* NaMg3(HPO4)2(PO4) (C2/c): r²SCAN formation energy -2.52 eV per atom
* Ba₈Pt₃Au (R3̄m): r2SCAN+rVV10 formation energy -0.63 eV per atom
* K₂Pt (Fm3̄m): r²SCAN formation energy -0.03 eV per atom
* Y₃Sb₂As (P3̄m1): r2SCAN+rVV10 formation energy -1.53 eV per atom
* YAuAl₄ (Cmcm): r²SCAN formation energy -0.48 eV per atom
* K3Sc3ZrSe8 (R-3m): r2SCAN+rVV10 formation energy -1.84 eV per atom
* Ba2Pt6CuSi (R-3m): r²SCAN formation energy -0.69 eV per atom
* ZrTi₂Fe (P4/mmm): r²SCAN formation energy -0.04 eV per atom
* Mg₂Rh₁₂P₇ (P6̄): r²SCAN formation energy -0.81 eV per atom
* Rb₃AcSb₂O₆ (P3̄m1): r²SCAN formation energy -2.13 eV per atom
* Y₂CoAs (Amm2): r²SCAN formation energy -0.87 eV per atom
* Y2Ru2Al (Immm): r²SCAN formation energy -0.51 eV per atom
* SrPdBr4 (I-4m2): r2SCAN+rVV10 formation energy -1.33 eV per atom
* URhGa (P6̄2m): r²SCAN formation energy -0.69 eV per atom
* Ni₄Fe₄PdS₈ (F4̄3m): r²SCAN formation energy -0.49 eV per atom
* MnCr2TiSe6 (R3): r²SCAN formation energy -0.93 eV per atom
* AuZn2 (Cmcm): r²SCAN formation energy -0.18 eV per atom
* Hf₅C₄O (C2/m): r²SCAN formation energy -1.47 eV per atom
* IrPd₄Al₅ (P4/mmm): r²SCAN formation energy -0.91 eV per atom
* Nb₂RuGa₃ (P6₃/mmc): r²SCAN formation energy -0.41 eV per atom
* VW5Ir6 (Immm): r²SCAN formation energy -0.34 eV per atom
* CaCu(CO₃)₂ (P1̄): r2SCAN+U formation energy -1.89 eV per atom
* Cs2Cu2PuO6 (C2/m): r2SCAN+U formation energy -1.78 eV per atom
* Ca2CoRu3Ge4 (P-4m2): r²SCAN formation energy -0.50 eV per atom